At the r2SCAN meta-GGA level, the (0001) surface of LaTiGe3 (space group P63/mmc) (ending in LaGe3 over Ti) shows a WF of 3.60 eV. According to r2SCAN meta-GGA, a random alloy of LaCu0.125Al0.875O3 (space group R-3c) has an average Cu–O nearest-neighbor distance of 1.95 Å and an average Al–O nearest-neighbor distance of 1.90 Å. According to r²SCAN with HSE06 band edges, Co(Zn) in Li3O6SbZn2 (space group C2/m) (in the growth that favours it most) has a midgap formation energy of -0.06 eV. At the r²SCAN+rVV10 level, a (10-1)-oriented La5P6Y surface (space group C2/m) (terminated by La5P6Y over La5P6Y) shows an E_surf of 0.82 J/m^2. At the r²SCAN+U level, a random alloy of NiMn0.75Rh0.25F6 (space group R-3) shows an average Mn–F nearest-neighbor distance of 1.82 Å and an average Rh–F nearest-neighbor distance of 1.92 Å. According to r²SCAN with HSE06 band edges, F(O) in IrO9V3 (space group C2/c) (site 8f at 0.1 0.39 0.91) (remark: further charges may be stable) has a (+/0) defect level above the top of the valence band of 0.74 eV and a (+/0) defect level below the bottom of the conduction band of 0.92 eV. At the r2SCAN meta-GGA level, a (001)-oriented O10Ru3Sr2 surface (space group P-1) (terminated by a half-occupied layer of O over a half-occupied layer of Ru, a half-occupied layer of O and Sr) shows an averaged surface energy E_surf of 0.80 J/m^2, a lowest empty surface level below the bottom of the conduction band of 0.11 eV and an average of the principal surface stresses (mean of both faces, tension positive) of 0.6 N/m. At the r²SCAN with HSE06 band edges level, N(i) in Be2N2Sr (space group I4/mcm) (in the growth that favours it most) shows a midgap formation energy of 3.28 eV. According to r²SCAN with HSE06 band edges, Fe(Zn) in 15R-zinc sulphide (site 3a at 0 0 0.27, in the growth that favours it most) has a charge-state +1 formation energy (EF at the VB maximum) of -0.81 eV, a charge-state 0 formation energy (EF at the VB maximum) of 0.26 eV and a charge-state -1 formation energy (EF at the VB maximum) of 3.15 eV. At the r2SCAN meta-GGA level, a neutral S vacancy in Rh2(SO4)3 (space group R-3) (S-rich) shows a formation energy before geometry optimization of 11.27 eV and a ΔM_net of 0.0 μ_B. According to r²SCAN+rVV10, the Al_Ga–Ga_Al double antisite in ordered Ga0.2Al0.8Sb (space group Imm2) (charge: 0) has a formation energy of a pair of neighbouring anti-site defects of 0.00 eV. According to r²SCAN with HSE06 band edges, H(i) in LaO6Y3 (space group C2) (in the growth that favours it most) (remark: further charges may be stable) has a midgap formation energy of 0.63 eV. According to HSE06 hybrid DFT, a (100)-oriented Al4O15Sc2Sr6 surface (space group C2) (terminated by O over O and Al, from the bulk band edges) has a VBM depth below vacuum of 7.47 eV. According to r²SCAN+rVV10 with HSE06 band edges, interstitial H in Ra2SrSe3 (space group P-3m1) (in the growth that favours it most) has a midgap formation energy of 1.67 eV. At the HSE06 hybrid DFT level, Ta(i) in h-boron nitride shows an emission linewidth at 300 K for hole capture by the 0 charge state of 0.56 eV. At the r2SCAN meta-GGA level, a dilute Cu dopant in BN2Ti4 (space group Cmcm) (remark: it replaces B; with a chemical potential of -1.49 eV for the replaced atom) shows a solution energy referenced to the solute's elemental chemical potential of 0.30 eV.